[HSE06 (relaxed in HSE06)] Cl dopant at the O site of amorphous In-Zn-O with cation ratio In:Zn = 5:1, O site, original bond lengths 1.93 Å (Zn), 2.10 Å (In), 2.14 Å (In) (remark: a learned potential made the glass; not checked against measurements; one site in one model; a lower form exists): Fermi level, counted upwards from the conduction band minimum, at which the ion takes two electrons and parts into a neutral O vacancy and a distant ion (charge +1) = 0.82 eV
[HSE] chlorine-on-oxygen substitutional defect in InGaZnO4 (amorphous, 270 K/ps cooling), site mean (remark: a learned potential made the glass; not checked against measurements): Fermi level, counted upwards from the conduction band minimum, at which the ion takes two electrons and parts into a neutral O vacancy and a distant ion (charge +1) = 0.42 eV
[r²SCAN] F dopant at the O site of amorphous Ga-Zn-O with cation ratio Ga:Zn = 1:1, O site, d(Ga–O) = 1.83, 1.84 Å and d(Zn–O) = 1.98 Å in the defect-free cell (remark: a learned potential made the glass; not checked against measurements; one site in one model; includes a lasting rearrangement of the glass): Fermi level, counted upwards from the conduction band minimum, at which the ion takes two electrons and parts into a neutral O vacancy and a distant ion (charge +1) = 0.20 eV
[DD-PBE0] fluorine incorporated in place of oxygen in an amorphous oxide of In, Ga and Zn in the atomic ratio 2:1:3, O site, original bond lengths 1.78 Å (Ga), 1.88 Å (Zn), 1.97 Å (Zn) (remark: a learned potential made the glass; not checked against measurements; one site in one model): Fermi level, counted upwards from the conduction band minimum, at which the ion takes two electrons and parts into a neutral O vacancy and a distant ion (charge +1) = 0.30 eV
[HSE] chlorine incorporated in place of oxygen in an amorphous oxide of In, Ga and Zn in the atomic ratio 5:1:6, site mean (remark: a learned potential made the glass; not checked against measurements; some of the neutral vacancies are shallow in r2SCAN, and may ionise in a larger cell): Fermi level, counted upwards from the conduction band minimum, at which the ion takes two electrons and parts into a neutral O vacancy and a distant ion (charge +1) = 0.62 eV
[HSE] F dopant at the O site of amorphous In-Ga-O with cation ratio In:Ga = 1:2, O site, d(Ga–O) = 1.84, 1.88 Å and d(In–O) = 2.17 Å in the defect-free cell (remark: a learned potential made the glass; not checked against measurements; one site in one model): Fermi level, counted upwards from the conduction band minimum, at which the ion takes two electrons and parts into a neutral O vacancy and a distant ion (charge +1) = 0.44 eV
[DD-PBE0] F on O's site in amorphous In-Ga-Zn oxide (In:Ga:Zn = 4:2:3), at an O site originally bonded to Ga at 1.80 Å, Zn at 1.89 Å, In at 2.14 Å (remark: a learned potential made the glass; not checked against measurements; one site in one model): Fermi level, counted upwards from the conduction band minimum, at which the ion takes two electrons and parts into a neutral O vacancy and a distant ion (charge +1) = 0.21 eV
[r²SCAN] fluorine incorporated in place of oxygen in an amorphous oxide of In, Ga and Zn in the atomic ratio 3:1:1, O site, original bond lengths 1.91 Å (Zn), 2.02 Å (In), 2.03 Å (In) (remark: a learned potential made the glass; not checked against measurements; one site in one model): Fermi level, counted upwards from the conduction band minimum, at which the ion takes two electrons and parts into a neutral O vacancy and a distant ion (charge +1) = 0.55 eV
[HSE] F dopant at the O site of amorphous In-Ga-O with cation ratio In:Ga = 3:1, O site originally coordinated by three In atoms at 2.14, 2.19 and 2.28 Å (remark: a learned potential made the glass; not checked against measurements; one site in one model): Fermi level, counted upwards from the conduction band minimum, at which the ion takes two electrons and parts into a neutral O vacancy and a distant ion (charge +1) = 0.97 eV
[r²SCAN] chlorine incorporated in place of oxygen in an amorphous oxide of In, Ga and Zn in the atomic ratio 1:2:1, O site originally coordinated by three Zn at 1.93, 1.94 and 2.01 Å and one Ga at 2.02 Å (remark: a learned potential made the glass; not checked against measurements; one site in one model): Fermi level, counted upwards from the conduction band minimum, at which the ion takes two electrons and parts into a neutral O vacancy and a distant ion (charge +1) = 1.17 eV